Computed values

compound, symmetry, case, observed, method, remark, result
Ga7As3Bi4, R3m, keeping the Al7As3Bi4 lattice, -, r2SCAN, -, DOS near EF (about ±0.4 eV) 0.078 states/eV per atom
TiMo8, I4/mmm, -, -, PET-OMat-S (machine-learned potential), without LO-TO splitting, maximum zone-center phonon frequency (no LO-TO splitting) 269 cm^-1
Mo7Co6, R-3m, -, -, r2SCAN+rVV10, -, average volume per atom 12.8 Å3/atom
BiVF6, R-3, keeping the BiCrF6 lattice, -, WC, doubtful: it relaxed to a cell whose proportions differ from the given one's by over 8%, magnetization M 0.25 μB/atom
CoGaAl2, Cmcm, -2% biaxial strain in the (010) plane, -, r2SCAN+rVV10, -, average volume per atom 13.3 Å3/atom
FeIr2, P21/m, -, -, BEEF-vdW, -, magnetization M 0.00 μB/atom
InGaZnO4 (IGZO), R3m, +3% (11-20) biaxial strain, -, PET-OMat-S (machine-learned potential), -, E(ε) − E(0) 15.49 meV per atom; direction-averaged in-plane stress σip (positive for tension) 6.774 GPa
MgPt4Zn3, I4/mmm, -, -, r2SCAN, -, average volume per atom 14.5 Å3/atom
SnTe2 (tin ditelluride), I4/mcm, -, -, HSE06, -, average volume per atom 31.6 Å3/atom
Pd3Cd7, Im-3m, -, -, PBEsol, doubtful, DOS near EF (about ±0.4 eV) 0.399 states/eV per atom
CaAgAs, P6_3mc, -, -, N12-SX, -, calculated band gap Eg 0.42 eV
Hf2PdO, Cmcm, -, -, PBEsol, -, DOS near EF (about ±0.2 eV) 0.313 states/eV per atom
Ba2Ca2Cu4BiSb3, Cm, -, -, PBEsol, -, ΔHf -0.66 eV/atom
K4Na2SbBi, P-6m2, -, -, mTASK, -, CBM effective mass 0.30 m_0
Ga2B3N5, Cm, +0.75% (010) biaxial strain, -, HSE06, -, calculated band gap Eg 4.15 eV
In2Cu2Hf2Se5S, Pm, "+3% uniaxial strain along [100], other dimensions held", -, r2SCAN, -, E(ε) − E(0) 2.494 meV per atom; applied uniaxial stress (σ > 0 for tension) 1.167 GPa
RuAu7, Fm-3m, on the lattice of RuIr7, -, LDA, -, DOS near EF (about ±0.2 eV) 0.657 states/eV per atom; maximum site-projected spin moment 0.000 Bohr magnetons
MnFe4Pt3, Pm, +1% (001) biaxial strain, -, HSE06, -, magnetization M 0.00 μB/atom
KNa2VSe4, I-42m, -, -, HSE06, -, CBM effective mass 1.08 m_0
BaCeMn2O6, P4/mmm, -, -, PBEsol+U, -, average volume per atom 11.5 Å3/atom
CsKH2Cl4, I422, on the lattice of CsKH2Br4, -, TPSSh, -, calculated min. direct gap 6.113 eV
BaCaRh2O8, C2, -, -, r2SCAN, -, "⟨dNN⟩ (Rh site, 6-fold coordination) 1.943 Å"
Nb2C (diniobium carbide), P-3m1, -, Nb2C (Co2N type): formation enthalpy -44.5 kcal/mol (298 K), r2SCAN, -, ΔHf -0.62 eV/atom
Ir3Al3Si, R-3m, -, -, PBEsol, -, DOS near EF (about ±0.2 eV) 0.444 states/eV per atom; modulus of rigidity (Hill average) 81.26 GPa; isotropic Young's modulus in the Voigt–Reuss–Hill (VRH) scheme 215.9 GPa; C11 345.0 GPa; C12 167.2 GPa; C13 129.2 GPa